Computed values

Ta2GaC MAX phase (0001) (space group P63/mmc, #194); r²SCAN (remark: on the Ta side of (0001), with the saddle 1.32 eV below the gas); dissociative adsorption barrier of gas-phase N2 (r2SCAN) 0.00 eV
hafnium oxide Hf4O (space group Cmce, #64), (041) face; r²SCAN (remark: on (041), with the saddle 3.67 eV below the gas); dissociative adsorption barrier of gas-phase N2 (r2SCAN) 0.00 eV
calcium iron phosphide CaFe2P2 (space group I4/mmm, #139), (001) face; r²SCAN (remark: on (001), next to Ca, Fe and P); dissociative adsorption barrier of gas-phase N2 (r2SCAN) 2.55 eV; dissociation barrier of adsorbed N2 (r2SCAN) 2.88 eV; DFT-r2SCAN transition-state energy for bond cleavage in N2 2.548 eV; EFS(N2 dissociation, adjacent fragments, r²SCAN) 1.61 eV
calcium tin oxide Ca7Sn3O2 (space group Cmmm, #65), (010) face; r²SCAN (remark: on (010), next to Ca and Sn); dissociative adsorption barrier of gas-phase N2 (r2SCAN) 1.03 eV; EFS(N2 dissociation, adjacent fragments, r²SCAN) -0.55 eV